Within r²SCAN, CrW3 in Fm-3m is found to have a lightness (L*) of 79, a CIELAB red-green coordinate a* of 0.00, a CIELAB b* (+ yellow, − blue) of -3 and a C*_ab of 3.

Within r²SCAN, Pt4Ba3Ge4 in Immm is found to have a lightness (L*) of 79, a CIELAB red-green coordinate a* of -6, a CIELAB b* (+ yellow, − blue) of 20 and a C*_ab of 21.